First-principles data

Crystal  Space group  Case  Functional  Result
Ag₂PtY  I4/mmm, no. 139  -  DFT-r2SCAN  average DOS within approximately ±0.4 eV of the Fermi level 0.290 states/eV per atom
Fe₆Ni₂PdPt₃  P4/mmm, no. 123  -  AM05  average DOS within approximately ±0.4 eV of the Fermi level 0.834 states/eV per atom; spin polarisation in the vicinity of the Fermi level -47.60 %; highest spin moment of any atom 2.825 Bohr magnetons
RuCu3Zn4  P4/mmm  -  OFR2  average DOS within approximately ±0.4 eV of the Fermi level 0.370 states/eV per atom
NPtZr₃  Cmcm, no. 63  -  r²SCAN+SOC  average DOS within approximately ±0.4 eV of the Fermi level 0.529 states/eV per atom
Se₄Ti₅  I4/m, no. 87  Ti-site Ru (RuTi) (7-fold site), 1/15 substitution  DFT-PBEsol  average DOS within approximately ±0.4 eV of the Fermi level 0.679 states/eV per atom
La2Pd6B  R-3m  -  OFR2  average DOS within approximately ±0.4 eV of the Fermi level 0.315 states/eV per atom
1T'-tantalum ditelluride  C2/m, no. 12  Te-site Sb (SbTe) (site 3 of 3), 1/18 substitution  vdW-DF-cx  average DOS within approximately ±0.4 eV of the Fermi level 0.428 states/eV per atom
InSc₆Zn  P4/mmm, no. 123  neutral Sc vacancy defect (VSc) (next to 4 In and 8 Sc), 32 atoms per supercell  DFT-PBEsol  average DOS within approximately ±0.4 eV of the Fermi level 1.338 states/eV per atom
Cu₃SbSe₄  I4̄2m, no. 121  -  r²SCAN+D4+SOC  average DOS within approximately ±0.4 eV of the Fermi level 0.324 states/eV per atom
Sc2Ni5Cu5  Pmmm  -  optPBE-vdW  average DOS within approximately ±0.4 eV of the Fermi level 0.715 states/eV per atom
Nb₂PtSi₂  P4/mbm, no. 127  neutral Si vacancy defect (VSi), 30 atoms per supercell  DFT-HSE06  average DOS within approximately ±0.4 eV of the Fermi level 0.396 states/eV per atom
IrSiTa  Pnma, no. 62  Ta-site Pb (PbTa), 1/8 substitution  DFT-HSE06  average DOS within approximately ±0.4 eV of the Fermi level 0.227 states/eV per atom
Ba₄BiSe₂  I4₁/amd, no. 141  Se-site P (PSe), 1/8 substitution  DFT-PBEsol  average DOS within approximately ±0.4 eV of the Fermi level 0.620 states/eV per atom
Cu₆ScSi₂  P4/mmm, no. 123  Sc-site Hf (HfSc), 1/4 substitution  HISS  average DOS within approximately ±0.4 eV of the Fermi level 0.254 states/eV per atom
CaGePt  P2₁/c, no. 14  -  HISS  average DOS within approximately ±0.4 eV of the Fermi level 0.183 states/eV per atom
CSi₁₁  P3m1, no. 156  Si-site As (AsSi) (site 4 of 11), 2.27% As-doped  DFT-r2SCAN  average DOS within approximately ±0.4 eV of the Fermi level 0.104 states/eV per atom
Ba₂LaO₆Zr  C2/m, no. 12  neutral La-on-Ba antisite defect (LaBa), 30 atoms per supercell  MS1  average DOS within approximately ±0.4 eV of the Fermi level 0.848 states/eV per atom
ordered VW₀.₅Mo₀.₅Te₄  Pmm2, no. 25  Te-site Se (Se_Te) (next to 2 Mo and 1 V), 1/16 substitution  rVV10  average DOS within approximately ±0.4 eV of the Fermi level 0.580 states/eV per atom; total spin magnetic moment of the cell 2.643 Bohr magnetons; highest spin moment of any atom 0.737 Bohr magnetons
Al₄Au₃Ca₂In  P4̄m2, no. 115  neutral In-on-Au antisite defect (InAu) (4-fold site), 30 atoms per supercell  DFT-PBEsol  average DOS within approximately ±0.4 eV of the Fermi level 0.406 states/eV per atom
Al₅BaPd₂  Immm, no. 71  -  DFT-r2SCAN  average DOS within approximately ±0.4 eV of the Fermi level 0.320 states/eV per atom
Fe₃Ni₄Pt  I4/mmm, no. 139  Pt-site Ga (GaPt), 1/4 substitution  DFT (LDA)  average DOS within approximately ±0.4 eV of the Fermi level 0.988 states/eV per atom; spin polarisation in the vicinity of the Fermi level -46.44 %; total spin magnetic moment of the cell 42.19 Bohr magnetons; highest spin moment of any atom 2.645 Bohr magnetons
BiSr₄Te₃  Pm3̄m, no. 221  -  TM  average DOS within approximately ±0.4 eV of the Fermi level 0.534 states/eV per atom
PtPd9Au2  P4/mmm  -  DFT-PBEsol  average DOS within approximately ±0.4 eV of the Fermi level 1.485 states/eV per atom
Ga₄La₂PtZn₃  P4̄m2, no. 115  neutral interstitial Ga (Gaᵢ), 30 atoms per supercell  optPBE-vdW  average DOS within approximately ±0.4 eV of the Fermi level 0.366 states/eV per atom
ScTiAl6  P4/mmm  -  DFT-HSE06  average DOS within approximately ±0.4 eV of the Fermi level 0.346 states/eV per atom
rock-salt lutetium bismuthide  -  Bi-site Si (SiBi), 25% Si-doped  LDA+SOC  average DOS within approximately ±0.4 eV of the Fermi level 0.373 states/eV per atom
MgNiPdSc  F4̄3m, no. 216  neutral Pd-on-Sc antisite defect (PdSc), 32 atoms per supercell  GAM  average DOS within approximately ±0.4 eV of the Fermi level 0.634 states/eV per atom
Hf2Ti3C4  C2/m  -  r²SCAN+D3(BJ)  average DOS within approximately ±0.4 eV of the Fermi level 0.257 states/eV per atom
MnP-type platinum silicide  -  Pt-site Sn (SnPt), 1/16 substitution  rMS-RPBEl  average DOS within approximately ±0.4 eV of the Fermi level 0.294 states/eV per atom
Ga₄IrPtSr₂  Pm, no. 6  -  v2-sregTM  average DOS within approximately ±0.4 eV of the Fermi level 0.470 states/eV per atom
GePt₂  P31m, no. 157  Ge-site Rh (RhGe) (site 1 of 2), 1/9 substitution  optB88-vdW  average DOS within approximately ±0.4 eV of the Fermi level 0.524 states/eV per atom
EuLiPSe₄  Ama2, no. 40  -  DFT-HSE06  average DOS within approximately ±0.4 eV of the Fermi level 0.037 states/eV per atom; spin polarisation in the vicinity of the Fermi level 98.59 %; highest spin moment of any atom 6.936 Bohr magnetons